sodium hexabromorhenate (Na$_{2}$ReBr$_{6}$) [P-31m, no. 162] by r²SCAN+rVV10 => net moment 0.00 μB per atom
CuCd$_{2}$InS$_{4}$ [I-42m, no. 121] by HSE06 hybrid DFT => net moment 0.00 μB per atom